1. monoclinic C6 F4 O2 [P21/c]: r²SCAN+rVV10 average partial charge on carbon by Bader partitioning 0.81 e, average partial charge on oxygen by Bader partitioning -1.12 e, average partial charge on fluorine by Bader partitioning -0.65 e
2. C11H12OS2 [P-1]: r²SCAN with spin–orbit coupling spin splitting of the valence band 0.00 meV, valence-band spin-splitting coefficient α 0.00 eV Å, CB spin splitting 0.00 meV, spin-splitting coefficient αCB 0.00 eV Å
3. tetragonal B2 Hf1 Ni2 [I4/mmm]: r2SCAN elastic stiffness C11 401 GPa, elastic stiffness C12 186 GPa, elastic stiffness C13 164 GPa, elastic stiffness C33 456 GPa, elastic stiffness C44 181 GPa, elastic stiffness C66 199 GPa
4. orthorhombic Ir1 La1 Se3 [Pnma], Mössbauer signal from 193Ir nuclei: r2SCAN Ir IS vs. Ir metal -0.98 mm/s
5. tetragonal Hf1 Ti8 [I4/mmm]: r2SCAN density of states at the Fermi level with spin-orbit coupling 1.53 per eV per atom, cohesive energy per atom with spin-orbit coupling (SOC) 4.70 eV atom⁻¹
6. trigonal Ca1 Cl6 Rb1 Sc1 [P-31c]: r²SCAN+rVV10 Vzz at the Cl nucleus 4.62 ×10²¹ V/m², Cl quadrupolar asymmetry parameter ηQ 0.66, magnitude of e²qQ/h at the Cl site 9.13 MHz, highest-frequency Cl NQR line 4.89 MHz
7. orthorhombic B1 F22 K3 Na4 Si3 [Imm2]: r2SCAN fluorine 2p occupation number per atom 5.7, DOS-weighted average of E − E_VBM over occupied F 2p states -1.95 eV
8. orthorhombic Ag1 Cu1 Ir1 O4 [Imma]: r²SCAN+U average Bader volume of Ag 18.2 Å3, average Bader volume of Cu 10.5 Å3, average Bader volume of Ir 12.0 Å3, average Bader volume of O 11.4 Å3